tetragonal MoNb<sub>5</sub>Sb<sub>2</sub> (P4<sub>2</sub>/mcm)
functional: the RPA on a reaction (on r2SCAN's orbitals)
RPA energy released on H<sub>2</sub> uptake: 0.27 eV per molecule